Within DFT-PBEsol, the Fe(Co) defect (site 3 of 3) in PdCo5 (space group P-6m2) (20% Fe doping) is found to have a density of states within about 0.4 eV of the Fermi energy of 1.012 states/eV per atom, an electron spin polarization in an energy window around E_F of -58.05 %, a net spin magnetic moment per cell of 9.63 Bohr magnetons and a max. atomic spin moment m_s of 2.654 Bohr magnetons.
CdFeO2 (space group R-3m) was studied in DFT (r2SCAN), where its density of states within about 0.4 eV of the Fermi energy equals 0.539 states/eV per atom, its electron spin polarization in an energy window around E_F equals -92.09 % and its max. atomic spin moment m_s equals 3.743 Bohr magnetons.
Ag substituting for Pb in PbSn (space group R-3m) (1 in 16) was studied in DFT-PBEsol (remark: doubtful: the k-mesh, or the interpolation on it, may be too coarse), where its density of states within about 0.4 eV of the Fermi energy equals 0.618 states/eV per atom.
Within DFT-PBE, the O(i)^{×} defect in hcp Al (space group P6_3/mmc) (36-atom host supercell) is found to have a density of states within about 0.4 eV of the Fermi energy of 0.400 states/eV per atom.
Cl substituting for S (site 3 of 6) in MoReS3Se (space group Pm) (16.7% Cl) was studied in r²SCAN+rVV10, where its density of states within about 0.4 eV of the Fermi energy equals 0.406 states/eV per atom.
The Pt(Ir) defect in IrSn2 (space group Fm-3m) (25% Pt doping) was studied in DFT-PBE (remark: doubtful), where its density of states within about 0.4 eV of the Fermi energy equals 0.334 states/eV per atom.
Within PBE+D3(BJ), NbW3Se8 (space group Pmm2) is found to have a density of states within about 0.4 eV of the Fermi energy of 0.267 states/eV per atom.
The H(i)^{×} defect in AuCdSn2 (space group P-3m1) (36-atom host supercell) was studied in DFT (LDA) (remark: doubtful: the k-mesh, or the interpolation on it, may be too coarse), where its density of states within about 0.4 eV of the Fermi energy equals 0.350 states/eV per atom.
Within PW91, Sb substituting for Si in YNi2Si2 (space group I4/mmm) (1 in 10) is found to have a density of states within about 0.4 eV of the Fermi energy of 0.554 states/eV per atom.
A neutral Al vacancy (site 2 of 3) in HfAl3 (space group C2/m) (32-atom cell) was studied in DFT-PBEsol, where its density of states within about 0.4 eV of the Fermi energy equals 0.312 states/eV per atom.
Within DFT (r2SCAN), LiAg3 (space group P6_3/mmc) is found to have a density of states within about 0.4 eV of the Fermi energy of 0.285 states/eV per atom.
Within DFT-PBE, ZrTiN2 (space group P4/mmm) is found to have a density of states within about 0.4 eV of the Fermi energy of 0.424 states/eV per atom.
The V(Si)^{×} defect (site 3 of 4) in PtPd2NiSi4 (space group Pm) (32-atom host supercell) was studied in RPBE, where its density of states within about 0.4 eV of the Fermi energy equals 0.284 states/eV per atom.
Within revPBE, LiAg (space group I4_1/amd) is found to have a density of states within about 0.4 eV of the Fermi energy of 0.305 states/eV per atom.
A neutral Mo vacancy in WMoO2S2 (space group P-6m2) (24-atom cell) was studied in vdW-DF-C09 (remark: doubtful: the average over energy may be far from the value at the Fermi level itself, and can even change the other way), where its density of states within about 0.4 eV of the Fermi energy equals 0.114 states/eV per atom.
Within DFT (r2SCAN), the V(Mo)^{×} defect (site 1 of 2) in MoN (space group P6_3/mmc) (32-atom simulation cell, -0.8% equibiaxial strain parallel to (0001)) is found to have a density of states within about 0.4 eV of the Fermi energy of 0.337 states/eV per atom.